We ran r2SCAN on the neutral V_Pd defect (site 1 of 3) in Pd₃NiSe₆ [R3] (30-atom host supercell) and found that its average outward relaxation of the first-neighbor shell around the defect is -0.093 angstrom and its maximum change in position of a host atom is 0.242 angstrom.